First-principles data

* MoB₂O₆(11-1) surface (C2, no. 5): r²SCAN surface energy σ 0.26 J m-2
* SnO₂ (I-43m, no. 217): r2SCAN+rVV10 net spin moment 0.00 μB per atom
* Sc4Rh3Ir (I4/mmm), (314) surface: r²SCAN workfunction 3.43 eV
* Ag₃Y₂CsTe₅ (Cmcm, no. 63): HSE06 computed E_gap 1.75 eV
* NiMgO₂ (P4/nmm, no. 129): r2SCAN+U density ρ 5.18 g/cc, formation energy with respect to competing phases 12 meV atom⁻¹
* ordered CdSnSb₁.₅P₀.₅ (C2, no. 5): r2SCAN+rVV10 volume per atom 31.8 Å3/atom
* InTbF₄ (Cm, no. 8): r²SCAN ion-clamped dielectric constant (r²SCAN) 3.31
* TaTiO₄ (P2₁/c, no. 14): r2SCAN+U volume per atom 11.4 Å3/atom
* TcReB₄ (Pmm2, no. 25): the Boltzmann equation for a metal (on r2SCAN's electron-phonon coupling, with PBEsol's spin-orbit correction) r2SCAN electron mean free path at 300 K, including any spin-orbit correction 6.3 nm, phonon contribution to the electrical resistivity at 300 K at the r2SCAN level, with any spin-orbit coupling (SOC) correction included 18.85 μΩ cm, ρ(300 K) for 8 nm × 8 nm wire (r2SCAN, SOC-corrected where applicable) 27.3 μΩ cm, r2SCAN Drude scattering time τ of electrons at 300 K, including any SOC correction 8.2 fs, resistivity anisotropy ρ_max/ρ_min (r2SCAN, with any spin-orbit correction) 1.38, lowest principal value of ρe-ph at 300 K from r2SCAN with any correction for spin-orbit interaction 16.75 μΩ cm
* AlTiOs₂(210) surface (P4/mmm, no. 123): r²SCAN surface energy σ 3.07 J m-2
* VPbO₃ (P2₁/m, no. 11): r2SCAN+U K0 52 GPa
* Mn₉Sc₂Ho (R-3m, no. 166): r²SCAN density ρ 6.07 g/cc, formation energy with respect to competing phases 37 meV atom⁻¹, N(EF) 0.65 per eV per atom